gaseous Co(C2H4)2 (name: bis(ethylene)cobalt) was studied in ωB97X-D3(BJ), where its distance from the cobalt centre to a ligand carbon atom equals 1.993 Å and its C2H4-Co-C2H4 angle equals 180 degrees.
Within ωB97X-D3(BJ), the post-reaction complex for the gas-phase ligand metathesis Co(CH2CHCH2)(CO)3 + Si2H6 → CoH(CO)3 + CH2CHCH2SiH2SiH3 (multiplicity: singlet) is found to have a Co-C bond length (bond that breaks during the reaction) of 2.07 Å, a Mayer bond order for the cobalt–carbon bond that undergoes cleavage in the reaction of 1.18, a Si-H bond length (bond that breaks during the reaction) of 2.76 Å, a Mayer bond order for the silicon–hydrogen bond that undergoes cleavage in the reaction of 0.00, a r(Co–H) for the bond made in the reaction of 1.46 Å and a Mayer bond order of the Co–H bond formed in the reaction of 0.72.